Simulation summary

Calculations on gaseous CoF (name: cobalt monofluoride) with PBE0-D3(BJ)//ωB97X-D3(BJ) (remark: a ground state's spin is unsure) yield an electronic energy of the quintet relative to the triplet of 0.06 eV.
With B2GP-PLYP-D3(BJ)//ωB97X-D3(BJ), we obtain for gaseous RuMeCl2⁺ (triplet, cation of: dichloro(methyl)ruthenium) (remark: a ground state's spin is unsure) an electronic energy of the quintet relative to the triplet of 0.07 eV.